First-principles data

compound & method & remark & adsorption energy from the free atom, once it has entered or rearranged the surface [eV] \\
\hline
single W adatom on the Cu_0.75Ag_0.25 top layer of Cu(100) & r2SCAN+rVV10 & this method missed its lab check on metal adatoms; the added element's arrangement is assumed; one such structure, met by chance & -4.996 \\
isolated Al adatom at the A step of stepped Ag(111) (square microfacet) & r2SCAN+rVV10 & this method missed its lab check on metal adatoms; one such structure, met by chance & -3.689 \\
single Cu adatom on the Al_0.75Mn_0.25 top layer of Al(111) & DFT (PBEsol) & the same calculation in r2SCAN+rVV10 missed its lab check on metal adatoms; the added element's arrangement is assumed; one such structure, met by chance & -4.040 \\
isolated W adatom at the B-type step (triangular microfacet) on Ru(0001) & DFT (PBEsol) & the same calculation in r2SCAN+rVV10 missed its lab check on metal adatoms; one such structure, met by chance & -8.469 \\
isolated C atom adsorbed on the basal plane of single-layer 1T-PtSe$_{2}$ & r2SCAN+rVV10 & not checked against measurements; one such structure, met by chance & -4.412 \\
single W adatom on the Ta_0.75Mg_0.25 top layer of Ta(110) & r2SCAN+rVV10 & this method missed its lab check on metal adatoms; the added element's arrangement is assumed; one such structure, met by chance & -8.675 \\
a single Mo adatom on Au(111) under 3% of biaxial tension & r2SCAN+rVV10 & this method missed its lab check on metal adatoms; functionals disagree on its spin; one such structure, met by chance & -3.780 \\
single Ta adatom on one-layer WS$_{2}$ & r2SCAN+rVV10 & this method missed its lab check on metal adatoms; one such structure, met by chance & -4.930 \\